Computed values

Formula	System	Method	Remark	Harmonic wavenumber of the band's lowest mode [cm-1]	Harmonic wavenumber of the band's highest mode [cm-1]	Harmonic wavenumber (as seen by a field normal to the surface) [cm-1]	Harmonic wavenumber (as seen by a field parallel to the surface) [cm-1]
amorphous SiO2 with 4.1 OH/nm²	band of the O-H stretch of hydrogen-bonded OH bonded to Si (the higher in wavenumber of 2 such; 2 modes per cell) at the reacting site after the step O-H* + SiMe3Cl → O-SiMe3* + HCl, in-plane cell area of 1.5 nm²	r2SCAN+rVV10	such values missed their lab check in r2SCAN+rVV10; one small patch, and a learned potential made the glass; the product may have lower forms	3586	3606	3587	3595
Si(100)-(2×1) with coadsorbed NH2 and H (one pair per dimer, all NH2 along one edge of the dimer row)	band of the wag of NH2 bonded to Si (mixed with the Si-N stretch of NH2 bonded to Si; 2 modes per cell) at the reacting site after the step N-H* + HfCl4 → N-HfCl3* + HCl, in-plane cell area of 1.2 nm²	r2SCAN+rVV10	the product may have lower forms	478	507	505	478